First-principles data

crystal	space group	case	functional	remark	result
gaseous Zr(SH)2	-	name: bis(sulfanyl)zirconium	binary-encounter-Bethe (BEB) theory on G0W0 levels//ωB97X-D3(BJ)	not checked against measurements; a ground state's spin is unsure	Maxwell-averaged electron ionisation rate coefficient ⟨σv⟩ at Te = 2 eV 1.4e-15 m³/s; Maxwell-averaged electron ionisation rate coefficient ⟨σv⟩ at Te = 3 eV 7.6e-15 m³/s; Maxwell-averaged electron ionisation rate coefficient ⟨σv⟩ at Te = 5 eV 3.6e-14 m³/s; Maxwell-averaged electron ionisation rate coefficient ⟨σv⟩ at Te = 10 eV 1.4e-13 m³/s
MoCl₅ adsorbed on the clean Ti(0001) surface	-	coverage 0.84 per nm², reacted: split into MoCl2 (on Ti) and 3 × Cl (on Ti), 3 Mo-Cl bonds opened	r²SCAN+rVV10	this method missed its lab check; the slab's magnetism is unchecked; the slab's magnetism is probably much exaggerated; other products may be lower	reaction energy for chemisorption from the gas, with reaction at the surface (negative = exothermic) -11.73 eV
C₃H₂O₄²⁻ binding step [Ce(C₃H₂O₄)₂(H₂O)₄]⁻ + C₃H₂O₄²⁻ ⇌ [Ce(C₃H₂O₄)₃(H₂O)₂]³⁻ + 2 H₂O in water	-	ligand, in any protonation state: malonate	r²SCAN-D4/SMD//B3LYP-D4 with 12 explicit outer waters	the same calculation in ωB97M-V/SMD missed its lab check; the method's mean absolute error on like measurements is 2.9 log units; Ce's f orbital was held fixed, which can move it by several kJ/mol	log10 of the stability constant at 25 °C -1.3
the reaction Ir(C2H4)2(Cp)* → Ir(cyclo[CCHCHCHCH])(C2H4)2* + H* on Ir(211) precovered with 7.7 O per nm²	-	1.82 nm² cell	rev-vdW-DF2	-	stretched C-H bond length in the TS geometry (bond breaking) 1.45 angstrom; ν_imag of the transition state (magnitude, slab frozen) 771 cm-1; Bader charge on the adsorbate in the transition state (net) 1.16 e; change in forward activation energy on including zero-point energy -0.13 eV
the gas-phase dissociative ionization e⁻ + CrCpF → CrF⁺ + Cp + 2 e⁻	-	-	r²SCAN-D4//ωB97X-D3(BJ)	not checked against measurements	0 K thermochemical limit for the reaction 11.34 eV
bare TiO₂ anatase (101) surface	-	C atom (bonded to O and 2 C; one of 2 alike) of intact adsorbed acetylacetone (enol), adsorbed at an areal density of 0.86/nm²	r²SCAN on r²SCAN+rVV10 geometries	less sure, as electrons probably drifted into a level that the hole pulls down	QTAIM charge of C in the presence of the core hole, including the hole's charge -0.31 e; Bader electrons gained by the adsorbate upon core-hole creation (overestimates the charge transfer) 0.17
amorphous In-Ga-Zn oxide (In:Ga:Zn = 1:3:6)	-	H atom (of a hydroxyl; nearest O at 0.989 and 1.76 Å; its O has Zn at 2.02 Å (which has 4 O), Zn at 2.08 Å (4 O), In at 2.46 Å (5 O)) at interstitial H (charge +1; as a hydroxyl; nearest metals Zn at 2.2 Å, Zn at 2.4 Å, Ga at 2.4 Å, In at 2.7 Å and Zn at 2.8 Å)	r2SCAN meta-GGA	such values missed their lab check, which had only other elements; a learned potential made the glass	C_Q(²H) 0.224 MHz; EFG tensor asymmetry 0.04
adsorbate-free Pt(111)	-	surface Pt atom (bonded to 9 Pt, and to C of the adsorbate; 0.2 Å above the adsorbate-free surface's top heavy atom; one of 2 alike) beside intact adsorbed aniline, adsorbed at an areal density of 0.94/nm²	RPBE ΔSCF on r²SCAN+rVV10 geometries	its lab check passed, but had no case like this	Pt 4f7/2 binding energy (referenced to the Fermi level, calibrated to one measured line) 71.26 eV; Pt 4f7/2 core-level shift with respect to the substrate line 0.20 eV
HI on the (321) surface of molybdenum precovered with 5.4 iodine atoms per nm²	-	surface cell area 1.11 nm²	rev-vdW-DF2	this method missed its lab check on clean surfaces; it binds differently on the clean surface	ΔE_ads relative to the clean surface (positive = weaker adsorption) 0.71 eV
adsorbate-free Ru(0001)	-	band of the symmetric Ru-Al stretch of Al bonded to three Ru (one mode per cell) at the reacting site after the step AlMe2* → AlMe* + Me* (earlier: AlMe3 monomer dissociates at its bond to Me), cell area 1.0 nm²	rev-vdW-DF2	not checked against measurements; one Me had left the Al atom beforehand, which the equation doesn't show; the product may have lower forms	out-of-plane IR intensity per cell 0.1 km/mol
(100) HfF₄	-	reaction Hf(CH3COO)4* → Hf vacancy + Hf(CH3COO)4(g) at a top Hf atom (originally bonded to 6 F), 1.52 nm² surface cell	ωB97M-V//r²SCAN+rVV10	not checked against measurements; a state may be metastable	E_des of the etch product 4.93 eV
CH₃C(C)NC adsorbed on (110)-oriented, Al/Co-terminated CoAl after prior adsorption of 3.3 AlCl per nm²	-	surface cell area 0.91 nm²	r²SCAN+rVV10//rev-vdW-DF2	the same calculation in rev-vdW-DF2 missed its lab check on clean surfaces; the energy of spin polarization is rev-vdW-DF2's; the program warned about an electronic state; the slab's lower magnetic state isn't used	ΔE_ads relative to the clean surface (positive = weaker adsorption) -0.30 eV
short-circuited Ru(0001)/Hf₀.₅Zr₀.₅O₂(111)/Ru(0001) capacitor with a polar Pca2_1 film	-	6 cation planes thick, ordered alloy, hcp Ru strained to fit the film, abrupt single-domain model, polarization counted from cubic fluorite, with Mo in place of the metal of the electrode's first plane at its top interface, at the bottom electrode	r²SCAN+rVV10	this method missed its lab check; includes any change in the interface's bonding	ΔΦB for electrons (P away from electrode − P toward electrode) -0.29 eV; effective screening length of the electrodes -0.037 angstrom
m-zirconia	-	S_O defect, charge +3, spin 1/2, on the O site with 3 Zr at a mean 2.09 Å, about C1 symmetry, nucleus: S with 1 O at 1.64 Å and 4 Zr at 2.52 to 3.09 Å, part of the defect and with the most spin	PBEsol on HSE06 geometries	this charge is never the stable one; the sign means little, as η is near 1	quadrupole coupling constant (QCC) eQV_zz/h for sulfur-33 40.3 MHz
initially bare MgO(100), with O replaced by 2 Cl at 0.7 per nm²	-	recoil ejection of Mg from the surface, single MD trajectory, 12.66 eV outward normal recoil of Mg (4 Mg-O, 1 Mg-Cl surface bonds, depth 2.45 Å below the top atom), cell area 1.41 nm², 0 K	r²SCAN molecular dynamics	-	ΔPE at 52.71 fs 9.61 eV; ΔPE at 67.03 fs 10.33 eV; ΔPE at 80.79 fs 10.75 eV
outward sulfur transport at the (111)-oriented palladium surface	-	S coverage 1.7 nm⁻², lowest-energy subsurface site (depth ≤ 2.15 Å) → lowest-energy adsorption site	RPBE on rescaled rev-vdW-DF2 geometries	not checked against measurements; a host atom moved far off its site	overall activation barrier Ea (not ZPE-corrected) 0.33 eV
silicon carbide (SiC)	P6₃mc	Be_Si at the Si core of the basal-plane 30° Shockley partial dislocation, 4H polytype, Burgers vector 1/3⟨1-100⟩, line along ⟨11-20⟩, glide plane (0001), core structure: glide set, with its core atoms paired along the line, one defect per 12.3 Å of line	dielectric-dependent r²SCAN hybrid on r²SCAN geometries	the same calculation in r2SCAN missed its lab check in Si	defect–dislocation interaction energy at EF = Eg/2 above the VBM, attraction counted as positive, charge 0 at the core and -2 in bulk 2.08 eV
MgZn₃Se₄	P4̄3m	Zr_Mg defect, atomically ordered alloy	r2SCAN meta-GGA	the spin is unsure	number of unpaired electrons in the +2 charge state 0.0; number of unpaired electrons in the +1 charge state 1; number of unpaired electrons in the 0 charge state 2; local magnetic moment on the Zr atom in charge state +1, within its PAW sphere 0.66 μ_B; local magnetic moment on the Zr atom in charge state 0, within its PAW sphere 1.18 μ_B
breaking of the silicon–nitrogen bond of Si(CH₃)₃-NHSiH₃, a cluster mimicking SiCN, by the F⁻ anion with the NH₄⁺ cation in water	-	microsolvated by 3 additional H2O, c(preassociated etchant) = 1 mol/L, associative path	ωB97M-V/SMD//B3LYP-D4	this method missed its lab check	reactant complex (RC) electronic energy relative to infinitely separated reactants -33.7 kJ mol⁻¹; relative electronic energy of TS1 (Si–F bond forming, separated reactants = 0) 21.2 kJ mol⁻¹; electronic energy change on forming the intermediate adduct from the isolated reactants -0.7 kJ mol⁻¹; ΔE(TS2, Si–N cleavage) relative to separated reactants 5.0 kJ mol⁻¹; electronic energy of the product complex relative to the isolated reactants -45.7 kJ mol⁻¹
water-solvated [Ge(C₃H₂O₄)(H₂O)] complex	-	trigonal pyramidal, singlet, ligand bound by 2 carboxyl O; ligand, in any protonation state: malonate	B3LYP-D4/C-PCM with no outer waters	-	length of the bond between Ge and the carboxyl O of the ligand 1.924 angstrom; bond length R(Ge–OH₂) 2.135 angstrom
H₁₂Si₁₀₈ model of a-Si:H with 10% H	-	reaction Si-H + CH3OH → Si-OCH3 + H2 of one molecule with one Si-H bond, one bond, 1.5 Å, low-TS site, attacked Si: H 1.50 Å, Si 2.32 Å, Si 2.36 Å, Si 2.37 Å, leaving H: 1 Si	r²SCAN on r²SCAN+rVV10 geometries	the same calculation in r2SCAN+rVV10 missed its lab check on reaction energies; a learned potential made the glass; some cells of the glass have a lower form	reaction energy (relative to the gas-phase molecule and pristine glass, by-product in the gas phase, negative if exothermic) -0.44 eV
adsorbate-free Al(111)	-	Si atom (bonded to Cl and Si, and to Al of the surface) of intact adsorbed Si2Cl6, adsorbed at an areal density of 0.91/nm²	PBEsol ΔSCF on r²SCAN+rVV10 geometries	its lab check passed, but had no case like this; partly dissociated, with a bond stretched by over 18%; at best metastable, as a reacted form is lower	Si 2p3/2 binding energy (referenced to the Fermi level, calibrated to one measured line) 101.09 eV
Mo3Al	Pm-3n	Cr3Si-type structure, in tension along [100], other stresses relaxed	DFT (PBEsol)	-	true stress at 15% elongation 36.4 GPa; true stress at 17.5% elongation 38.6 GPa
cubic Y2O3	Ia-3	interstitial O next to interstitial O, charge -1, spin 1/2, about C1 symmetry, nucleus: Y with 7 O at 2.22 to 2.47 Å, 2.31 Å from the atom with the most spin	HSE06 hybrid DFT	this charge is never the stable one; the isotropic part lacks core polarization	⁸⁹Y principal hyperfine coupling constant (smallest in magnitude) -5.11 MHz; ⁸⁹Y principal hyperfine coupling constant (intermediate in magnitude) -5.18 MHz; yttrium-89 principal hyperfine coupling of greatest magnitude -12.4 MHz